Crystal, Symmetry, Method, Result, observed
lanthanum iodide, "P6_3/m, no. 176", r²SCAN, density 5.25 g/cm³; decomposition energy (negative if stable) 17 meV per atom; cohesive energy 3.69 eV atom⁻¹, "LaI3 (Cmcm): density = 5.63 g/cm³, cohesive energy = 3.67 eV per atom (heats of formation)"
Li2HgB2, "P-6m2, no. 187", PBE, density 5.99 g/cm³; decomposition energy (negative if stable) 98 meV per atom; cohesive energy 3.38 eV atom⁻¹; electronic DOS g(EF) 0.24 per eV per atom, -
cesium tetrafluoroargentate(III), "I4/mcm, no. 140", r²SCAN, density 4.24 g/cm³; cohesive energy 3.08 eV atom⁻¹, -
Ca(ClO4)2, C2/m, r²SCAN, density 2.39 g/cm³; decomposition energy (negative if stable) 103 meV per atom; cohesive energy 3.16 eV atom⁻¹, Ca(ClO4)2 (Pbca): density = 2.651 g/cm³ (298 K)
N2S3Cl2, P1, r2SCAN+D4, density 1.97 g/cm³; decomposition energy (negative if stable) 333 meV per atom, -
antimony phosphate, "P2_1/m, no. 11", r2SCAN+D4, density 4.42 g/cm³; decomposition energy (negative if stable) -73 meV per atom, density = 4.45 g/cm³ (X-ray density)
Fe5Al3O12, "P1, no. 1", PBE, density 4.71 g/cm³; decomposition energy (negative if stable) 74 meV per atom; cohesive energy 5.46 eV atom⁻¹, -
CuNiO2, "C2/m, no. 12", r2SCAN+U, density 6.77 g/cm³, -